First-principles data

## PbTiO3 (space group #99), +0.75% isotropic strain within the (001) plane
PBE results
remark: doubtful: it relaxed to a cell whose proportions differ from the given one's by over 8%
elastic strain energy: 0.784 meV per atom
average in-plane normal stress (+ tensile, − compressive): 1.198 GPa

## Pd2BC2 (space group I4/mmm)
r2SCAN results
DOS near E_F (about ±0.2 eV): 0.352 states/eV per atom
directionally averaged bare plasma frequency: 4.928 eV
intraband plasma energy for polarisation parallel to the basal plane: 5.467 eV
Drude plasma energy ħω_p along the c axis: 3.618 eV
orientationally averaged ρλ figure of merit: 11.86 10⁻¹⁶ Ω m²
product of resistivity and electron mean free path in the ab plane: 10.29 10⁻¹⁶ Ω m²